Computed values

crystal, system, functional, remark, "log₁₀ of the net reaction rate per surface site (s⁻¹) at 150 °C, side reactions ignored", "log₁₀ of the net reaction rate per surface site (s⁻¹) at 250 °C, side reactions ignored", "log₁₀ of the net reaction rate per surface site (s⁻¹) at 350 °C, side reactions ignored", "log₁₀ of the net reaction rate per surface site (s⁻¹) at 450 °C, side reactions ignored"
amorphous Si3N4 with 4.3 NH2 and 4.3 NH per nm², "reaction N-H* + SiMe2(nBu)(NMe2) → N-SiMe2(nBu)* + HNMe2 (SiMe2(nBu)(NMe2) = butyl(dimethylamino)dimethylsilane), 2.33 nm² cell, gas at 10 Pa", transition-state theory on r2SCAN+rVV10, this method missed its lab check on sticking probabilities; its edge-sharing tetrahedra may be unusually reactive; one patch of a glass that a learned potential made; the slab has a lower form, -11.2, -9.8, -8.8, -8.1